L21 TiCo2Mn; PET-OMat-S (machine-learned potential); lowest q = 0 optical phonon frequency ν_opt (minus sign if imaginary): 206.1 cm-1